Simulation summary

K5O6Te (space group C2/m, no. 12) | HSE06 hybrid DFT | computed VBM–CBM gap: 0.68 eV
Ag5Au4Pd2 (space group P2/m, no. 10) | r2SCAN meta-GGA | absorption cross section per unit volume of a small sphere in water from 400 to 700 nm: 24 μm²/μm³ | absorption cross section per unit volume of a small sphere in water from 700 to 1350 nm: 4.6 μm²/μm³
Bi2MgTe4 (space group R-3m, no. 166) | r2SCAN+rVV10 | effective mass of electrons: 0.26 m_0
BrIK (space group I4/mmm, no. 139) | r2SCAN+rVV10 | effective mass of electrons: 0.75 m_0